Computed values

## bare molybdenum (110) substrate, band of the S-C stretch of CH2 bonded to C and S (one mode per cell) at the reacting site after the step EtSH → SEt* + H* (EtSH dissociates at a bond to H), 1.1 nm² surface cell
rev-vdW-DF2 results
remark: the product may have lower forms
mean length of the bonds involved in the stretch: 1.862 Å

## amorphous In-Zn oxide (In:Zn = 1:3), Zn atom (neighbours O at 1.97, 2.02, 2.03 and 2.03 Å; nearest metal Zn at 2.69 Å; 2.05 Å from the defect) at an O vacancy holding one H (charge 0; as H on metal; the missing O was bonded to 4 Zn; nearest metals Zn at 1.9 Å, Zn at 2.1 Å, Zn at 2.1 Å, Zn at 2.7 Å and Zn at 3.3 Å)
r²SCAN results
remark: not checked against measurements; a learned potential made the glass; the structure isn't a minimum in HSE06; it may ionize in a larger cell; the isotropic part lacks core polarization; this form is never the stable one in HSE06
contact hyperfine coupling to the Zn-67 nucleus: 19.4 MHz
zinc-67 principal hyperfine parameter A of smallest magnitude: 18.7 MHz
⁶⁷Zn hyperfine coupling A_yy (intermediate-magnitude principal value): 19.0 MHz
largest-magnitude principal component of the zinc-67 hyperfine interaction: 20.5 MHz

## amorphous Al2O3 film on amorphous InGaZnO4, Zn atom (bonded to 1 H at 1.63 Å and 3 O at 1.97 to 2.03 Å; bonded to the added H; 5.9 Å into the amorphous InGaZnO4 from the interface) at an O vacancy with added 2 H (charge +2; 6.8 Å into the amorphous InGaZnO4 from the interface) in a stack
PBEsol ΔSCF on HSE06 geometries results
remark: atoms' shifts narrowly missed their lab check; one small model of the interface; includes a wider rearrangement of the stack; atoms move off their sites
zinc 2p binding energy minus its average over the interior of the amorphous InGaZnO4 lacking the defect: 0.72 eV
Zn 2p initial-state shift with respect to the average binding energy in the interior of the amorphous InGaZnO4 without the defect: 1.05 eV
total minus initial-state Zn 2p BE shift, both measured from the mean line inside the amorphous InGaZnO4 with the defect absent: -0.33 eV

## α-cristobalite SiO2(101) slab bearing 4.9 single silanols (≡Si-OH) per square nanometer of surface, band of the symmetric C-H stretch of CH3 bonded to Si (3 modes per cell) at the reacting site before the step O-SiMe3* + Sn(NMe2)4 → O-Sn(NMe2)3* + SiMe3(NMe2) (earlier: SiMe3(NMe2) binds at O-H and loses NMe2 as HNMe2), 1.6 nm² surface cell
r2SCAN+rVV10 results
mean length of the bonds involved in the stretch: 1.095 Å
k_∥ (Cartesian, interatomic, along the bond): 30.0 eV/Å²

## the reaction Co(CO)3(NO)* → Co(CO)2(NO)* + CO* on Si-terminated CoSi2(111) precovered with 5.4 CH3 per nm², 1.12 nm² cell
rev-vdW-DF2 results
remark: this method missed its lab check on clean surfaces' barriers; the surface itself rearranges
forward activation barrier from the adsorbed reactant: 0.75 eV

## diffusion of O on interstitial sites along the (131) twin boundary in TiSi2 of C54 type, a shortest, c longest
GGA-PBEsol results
remark: not checked against measurements
activation energy for migration along [10-1]: 1.39 eV
in-plane diffusion barrier ⊥ [10-1]: 1.57 eV
minimum migration barrier over directions, relative to the bulk value: 1.04 eV
migration barrier in the easiest direction minus the bulk's, plus the segregation energy: -0.14 eV

## amorphous In-Ga-Zn-O (In:Ga:Zn = 1:4:1), O atom (neighbours Ga at 1.93 Å (which has 3 O), Ga at 1.93 Å (4 O), Zn at 1.96 Å (4 O), In at 2.53 Å (6 O); 2.78 Å from the defect) at an O vacancy holding one H (charge +1; as H on metal; the missing O was bonded to 1 In, 2 Ga and 1 Zn; nearest metals Ga at 1.8 Å, In at 2.3 Å, Ga at 2.8 Å, Zn at 2.9 Å and Zn at 3.2 Å)
LAK on r2SCAN geometries results
remark: such values missed their lab check; a learned potential made the glass; the sign means little, as η is near 1
C_Q(¹⁷O): -2.68 MHz
η_Q: 0.97

## AlN(10-10) surface, no adsorbates or surface termination groups, reaction H2 → H* + H* (dissociative adsorption), 0.93 nm² supercell
transition-state theory on ωB97M-V//r2SCAN+rVV10 results
remark: r2SCAN+rVV10 missed its lab check on barriers
base-10 logarithm of the per-site rate (s⁻¹, per free site) of barrier crossing from the gas at 1 Torr and 100 °C: 4.8
base-10 logarithm of the per-site rate (s⁻¹, per free site) of barrier crossing from the gas at 1 Torr and 200 °C: 4.5
base-10 logarithm of the per-site rate (s⁻¹, per free site) of barrier crossing from the gas at 1 Torr and 300 °C: 4.3
base-10 logarithm of the per-site rate (s⁻¹, per free site) of barrier crossing from the gas at 1 Torr and 400 °C: 4.2
log10 k (s⁻¹) for barrier crossing from the adsorbed state, 100 °C: 10.9
log10 k (s⁻¹) for barrier crossing from the adsorbed state, 200 °C: 11.1

## a-GaZnO (Ga:Zn = 1:1), O atom (neighbours Ga at 1.86 Å (which has 4 O), Ga at 1.89 Å (4 O), Zn at 1.96 Å (4 O); 3.16 Å from the defect) at an O vacancy (charge +2; the missing O was bonded to 2 Ga and 1 Zn; nearest metals Zn at 2.7 Å, Ga at 2.7 Å, Ga at 3.1 Å, Zn at 3.7 Å and Ga at 3.8 Å), broadening of 1 eV, energy axis shifted so the ZnO peak matches experiment
r2SCAN with half a core hole results
remark: such values missed their lab check; a learned potential made the glass
O K-edge onset energy (σ = 0.25 Mb): 532.26 eV
E_centroid (O K-edge XAS, 528–548 eV): 538.80 eV
X-ray absorption peak energy E_p (O K edge, 1st of 3 peaks): 535.8 eV
O K-edge NEXAFS peak energy (2nd peak out of 3): 537.8 eV
hν at O K-edge XAS peak 3 of 3: 542.3 eV

## gas-phase dissociative electron attachment e⁻ + Y(NMe2)2(OH) → Y(NMe2)2 + OH⁻
PBE0-D3(BJ)//ωB97X-D3(BJ) results
remark: not checked against measurements
thermochemical reaction threshold ΔE(0 K): 3.59 eV

## WSi2, step along [1-11] on the (110) surface, C11b structure, unreconstructed, one layer high, from the vicinal (4 3 -1) surface with terraces 13.7 Å wide, third lowest-energy edge termination in PBEsol at midway chemical potentials, whose least coordinated atom is W with 5 neighbours, with 1 fewer Si atom per period than the crystal and its terraces would have
r2SCAN+rVV10 on rescaled PBEsol geometries results
remark: this method missed its lab check
E_step per period (μ halfway between the pure-element limits): 1877 meV
formation energy per unit length of step edge (chemical potentials centered between the pure-element bounds): 416.1 meV/Å
formation energy per step period at the chemical potential of elemental tungsten: 1631 meV
formation energy per step period at the chemical potential of elemental silicon: 2124 meV

## reactant complex of the gas-phase reaction Si(CH3)2(N(CH3)2)2 + Si(OH)3(Si(OH)3) → Si(CH3)2(N(CH3)2)(Si(OH)3) + Si(OH)3(N(CH3)2), singlet; second reactant: a molecular model of an oxygen vacancy, which is an Si-Si bond; surface modeled: silica
ωB97X-D3(BJ) results
relative entropy at 298 K and 1 bar (vs. separated reactants): -211.9 J/(mol K)
Hirshfeld charge of the first reactant fragment: 0.22 e